DFT results

1. RbNaTcBr6 [P-31c]: r2SCAN+rVV10 principal component of the electric field gradient at the bromine site 33.9 ×10²¹ V/m², asymmetry parameter η of the Br EFG tensor 0.08, unsigned quadrupole coupling constant (QCC) of Br 253 MHz, highest ν_NQR(Br) 127 MHz
2. Ga-1212 (GaCu2YSr2O7): r²SCAN principal component of the electric field gradient at the strontium site -3.18 ×10²¹ V/m², asymmetry parameter η of the Sr EFG tensor 0.55, unsigned quadrupole coupling constant (QCC) of Sr 23.5 MHz, highest ν_NQR(Sr) 3.82 MHz, principal component of the electric field gradient at the yttrium site -2.70 ×10²¹ V/m², asymmetry parameter η of the Y EFG tensor 0.16
3. CuSrLiF6 [P312]: r²SCAN principal component of the electric field gradient at the lithium site 0.00 ×10²¹ V/m², principal component of the electric field gradient at the strontium site -4.36 ×10²¹ V/m², asymmetry parameter η of the Sr EFG tensor 0.00, unsigned quadrupole coupling constant (QCC) of Sr 32.2 MHz, highest ν_NQR(Sr) 5.36 MHz, principal component of the electric field gradient at the copper site 0.27 ×10²¹ V/m²
4. Ca2InSi2 [P4/mbm]: r²SCAN principal component of the electric field gradient at the calcium site 1.32 ×10²¹ V/m², asymmetry parameter η of the Ca EFG tensor 0.48, unsigned quadrupole coupling constant (QCC) of Ca 1.30 MHz, highest ν_NQR(Ca) 0.271 MHz, principal component of the electric field gradient at the indium site -6.27 ×10²¹ V/m², asymmetry parameter η of the In EFG tensor 0.00
5. TlAg2PO4 [I222]: r²SCAN principal component of the electric field gradient at the oxygen site 7.92 ×10²¹ V/m², asymmetry parameter η of the O EFG tensor 0.61, unsigned quadrupole coupling constant (QCC) of O 4.90 MHz, highest ν_NQR(O) 1.38 MHz
6. BeCaAsF [P4/nmm]: r²SCAN principal component of the electric field gradient at the fluorine site 1.42 ×10²¹ V/m², asymmetry parameter η of the F EFG tensor 0.00
7. silver fluorosulfate [C2/m]: r2SCAN+rVV10 principal component of the electric field gradient at the fluorine site 23.8 ×10²¹ V/m², asymmetry parameter η of the F EFG tensor 0.04
8. ZnCaBaSb2 [Cmc21]: r2SCAN+rVV10 principal component of the electric field gradient at the barium site 4.38 ×10²¹ V/m², asymmetry parameter η of the Ba EFG tensor 0.81, unsigned quadrupole coupling constant (QCC) of Ba 25.0 MHz, highest ν_NQR(Ba) 13.8 MHz, principal component of the electric field gradient at the calcium site 1.18 ×10²¹ V/m², asymmetry parameter η of the Ca EFG tensor 0.05
9. Bi2PbF8 [C2/m]: r²SCAN principal component of the electric field gradient at the lead site 13.8 ×10²¹ V/m², asymmetry parameter η of the Pb EFG tensor 0.21, principal component of the electric field gradient at the bismuth site 9.59 ×10²¹ V/m², asymmetry parameter η of the Bi EFG tensor 0.45, unsigned quadrupole coupling constant (QCC) of Bi 97.8 MHz, highest ν_NQR(Bi) 16.0 MHz
10. Pt2YGe2 [P4/nmm]: r²SCAN principal component of the electric field gradient at the yttrium site 1.81 ×10²¹ V/m², asymmetry parameter η of the Y EFG tensor 0.00
11. Gd2Sr2Ge2O [I4/mmm]: r²SCAN principal component of the electric field gradient at the oxygen site 2.37 ×10²¹ V/m², asymmetry parameter η of the O EFG tensor 0.00, unsigned quadrupole coupling constant (QCC) of O 1.47 MHz, highest ν_NQR(O) 0.440 MHz
12. Ca3AsP [P21/c]: r2SCAN+rVV10 principal component of the electric field gradient at the arsenic site -2.88 ×10²¹ V/m², asymmetry parameter η of the As EFG tensor 0.62, unsigned quadrupole coupling constant (QCC) of As 21.6 MHz, highest ν_NQR(As) 11.5 MHz, principal component of the electric field gradient at the phosphorus site 2.15 ×10²¹ V/m², asymmetry parameter η of the P EFG tensor 0.52
13. SnPd6Ca12 [Im-3]: r²SCAN principal component of the electric field gradient at the calcium site 1.85 ×10²¹ V/m², asymmetry parameter η of the Ca EFG tensor 0.15, unsigned quadrupole coupling constant (QCC) of Ca 1.82 MHz, highest ν_NQR(Ca) 0.390 MHz, principal component of the electric field gradient at the palladium site 5.57 ×10²¹ V/m², asymmetry parameter η of the Pd EFG tensor 0.56
14. C7H8N4S [P21]: r2SCAN+rVV10 principal component of the electric field gradient at the sulfur site 18.8 ×10²¹ V/m², asymmetry parameter η of the S EFG tensor 0.89, unsigned quadrupole coupling constant (QCC) of S 31.6 MHz, highest ν_NQR(S) 17.8 MHz
15. FeCuLi2O4 [P2/m]: r2SCAN+U principal component of the electric field gradient at the copper site -1.33 ×10²¹ V/m², asymmetry parameter η of the Cu EFG tensor 0.40, unsigned quadrupole coupling constant (QCC) of Cu 7.07 MHz, highest ν_NQR(Cu) 3.63 MHz, principal component of the electric field gradient at the iron site 1.23 ×10²¹ V/m², asymmetry parameter η of the Fe EFG tensor 0.25
16. RhV [Cmmm]: r²SCAN principal component of the electric field gradient at the vanadium site -3.00 ×10²¹ V/m², asymmetry parameter η of the V EFG tensor 0.26, unsigned quadrupole coupling constant (QCC) of V 3.78 MHz, highest ν_NQR(V) 0.804 MHz, principal component of the electric field gradient at the rhodium site 0.75 ×10²¹ V/m², asymmetry parameter η of the Rh EFG tensor 0.62